Computed values

We ran DFT-r2SCAN on V_O–2F complex near the interface of a-HfO2 on a-SiO2 (2.0 Å into the amorphous HfO2 from interface 1) (remark: one site in one model; not checked against measurements) and found that its energy gained by binding 2 separate interstitial F atoms from 4.7 Å into a-HfO2 (positive if bound), EF at the bottom of the a-HfO2 conduction band is -1.22 eV.